DFT results

1. Re(0001) [P6₃/mmc]/MoO₂(010) [P2₁/c] stack: r²SCAN+rVV10 work of separation 3.17 J/m², shortest distance across 2.08 Å, contact potential -1.13 eV
2. Fm-3m TiN(100) on Imma SiB3(110): r²SCAN+rVV10 (remark: this method failed a lab check: work of separation) work of separation 1.67 J/m²
3. MoS₂(0001) [R3m]/CaP(101̄0) [P6̄2m] stack: r²SCAN+rVV10 work of separation 0.679 J/m², shortest distance across 2.86 Å, interface dipole 1.64 eV
4. CaS(100) [Fm3̄m]/ZnAl₂Se₄(100) [I4̄] stack: r²SCAN+rVV10 work of separation 0.226 J/m², shortest distance across 3.36 Å, interface dipole 0.143 eV